LiCuHfBr6 [R3]
functional: PBEsol
volume: 27 Å³/atom

BaSnN₂ (barium tin nitride) [P4/nmm], on the lattice of BaTiN2
functional: r²SCAN
remark: without LO-TO splitting
top optical phonon: 718 cm-1

KCsLi₂S₂ (potassium cesium lithium sulfide) [P4mm]
functional: PBEsol
long-wavelength refractive index (mean over directions): 2.004
birefringence (extraordinary less ordinary index): -0.034

ordered InP₀.₂As₀.₈ [I4̄m2], +2.4% biaxial strain in the (001) plane, other dimensions held
functional: r²SCAN
remark: without LO-TO splitting
top optical phonon: 287 cm-1

lithium aluminum disulfide [R3̄m]
functional: r2SCAN+D4
energy of formation: -1.3 eV/atom

Hg₄MgSeTe₄ [Imm2]
functional: r²SCAN
lattice constant a: 4.585 Å
lattice constant b: 4.595 Å
lattice constant c: 31.98 Å
density: 6.980 g/cm³
mean distance to the nearest neighbour: 2.774 Å

Nb-Mo-Ru-Ag compound Nb₂MoRu₄Ag [P4/mmm]
functional: PBEsol
bulk modulus: 249 GPa

PbGaIO₆ [P312]
functional: GW (G0W0 from r2SCAN)
calculated smallest direct gap: 4.434 eV

Be-Pt compound Be₅Pt [F4̄3m], -1.2% biaxial strain in the (001) plane
functional: MS0
remark: doubtful: the gap is so narrow that the bands may be crossed or inverted
calculated smallest direct gap: 0.928 eV

Rb₂Po [I4/mmm]
functional: PBEsol
static permittivity: 6

GaBP₂ [P3m1], +3% biaxial strain in the (0001) plane, other dimensions held
functional: HSE06
mean distance to the nearest neighbour: 2.126 Å
shortest distance from P to its first shell of neighbours: 1.987 Å
longest distance from P to its first shell of neighbours: 2.375 Å

RuAu [P4/nmm], on the lattice of NiAu
functional: r²SCAN
lowest optical phonon at the zone centre (negative if imaginary): 124.2 cm⁻¹

V2Ru3Zn [P4/mmm], -1.6% uniaxial strain along [001]
functional: HSE06
volume: 13 Å³/atom

Mg-Sc-Zr compound MgScZr [P4/nmm]
functional: r²SCAN
resistivity times mean free path, ρλ (along c): 51.62 10⁻¹⁶ Ω m²

hafnium disulfide [R3̄m], at 1 GPa
functional: vdW-DF2
lowest optical phonon at the zone centre (negative if imaginary): 123.1 cm⁻¹

SiC₂N₄ [Pn3̄m], at 4 GPa
functional: r2SCAN+D4
static permittivity: 4

LaRu₂Al₂B (lanthanum ruthenium aluminum boride) [P4/mmm]
functional: SCAN
density of states within about 0.2 eV of the Fermi level: 0.334 states/eV per atom

Ca-Mg-Pd compound Ca₂MgPd₂ [Immm], +2.4% biaxial strain in the (001) plane
functional: r²SCAN
remark: without LO-TO splitting
top optical phonon: 251 cm-1

magnesium telluride [R3̄m]
functional: rev-vdW-DF2
remark: without LO-TO splitting
top optical phonon: 250 cm-1

InNaSiO₄ [I4̄]
functional: HSE06
calculated band gap: 4.5 eV

Sr₂BiNbO₆ (strontium bismuth niobium oxide) [R3̄]
functional: HSE06
calculated band gap: 3.0 eV

MgPb₂SnS₄ (magnesium lead tin sulfide) [P2/m], +1.2% uniaxial strain along [100]
functional: SCAN+rVV10
volume: 24 Å³/atom

CaMg2AsP [P3m1], 1 + 1 superlattice
functional: r²SCAN
density: 2.886 g/cm³
mean distance to the nearest neighbour: 2.689 Å
lattice constant a: 4.286 Å
lattice constant c: 7.037 Å
mean distance from As to its 7 nearest neighbours: 2.820 Å
mean distance from P to its 7 nearest neighbours: 2.788 Å

Li₂CuAs (lithium copper arsenide) [F4̄3m]
functional: PBEsol
remark: doubtful: two programs disagree under PBEsol
mean lattice thermal conductivity at 300 K: 3.013 W/(m K)
mean lattice thermal conductivity at 300 K with a single isotope of each element: 3.041 W/(m K)

NaRhTe2 [R-3m]
functional: M06-HF
calculated band gap: 5.0 eV

Nb-Mo-Co compound NbMoCo₆ [P4/mmm]
functional: r²SCAN
volume: 12 Å³/atom

Sc-Fe-Au compound ScFeAu₄ [P4/mmm]
functional: PBEsol
net moment: 0.5 μB/atom

In₂LiSbS₂ [I4̄m2], on the lattice of LiIn2AsS2
functional: PBEsol
calculated band gap: 0.0 eV

InBNAs [R3m], +4.5% shear strain between [1-100] and [0001]
functional: r²SCAN
mean distance to the nearest neighbour: 1.835 Å
shortest distance from In to its first shell of neighbours: 2.168 Å
longest distance from In to its first shell of neighbours: 2.180 Å

CuIn2PSe2 [I-4m2]
functional: BLYP+SOC
lowest optical phonon at the zone centre (negative if imaginary): 51.79 cm⁻¹

Ba₂PdAuP₂ (barium palladium gold phosphide) [Amm2]
functional: r2SCAN+SOC
volume: 25 Å³/atom

Sc-Ir-Ag compound Sc₃Ir₂Ag [Cmmm]
functional: r²SCAN
volume: 18 Å³/atom